monoclinic H3 K1 O8 S2 (P2₁/c)
functional: DFT (r2SCAN)
bulk-to-shear modulus ratio: 1.79
longitudinal acoustic velocity: 3.60 km/s
v_t: 2.04 km/s
v_m: 2.26 km/s
θ_D: 290 K
minimum lattice thermal conductivity: 0.79 W/mK

tetragonal B4 Tb1 (P4/mbm)
functional: DFT (r2SCAN)
plasma energy: 3.29 eV
v_F,rms: 6.67 ×10⁵ m/s
ρ·λ: 32.0 ×10⁻¹⁶ Ω m²
lowest plasma frequency ω_p: 2.90 eV
maximum Drude plasma frequency: 3.96 eV
resistivity × MFP along the best axis: 22.1 ×10⁻¹⁶ Ω m²